## Ir(111)-(2×2)-O (θ = 1/4, fcc sites), surface Ir atom (bonded to 9 Ir, and to I of the adsorbate; 1.2 Å below the adsorbate-free surface's top heavy atom) beside intact adsorbed HI, surface coverage 0.98 nm⁻²
r²SCAN+rVV10 results
remark: at best metastable, as a reacted form is lower
shortest bond length Ir-Ir: 2.73 Å
longest bond length Ir-Ir: 2.74 Å
bond length Ir-I (to the adsorbate): 2.68 Å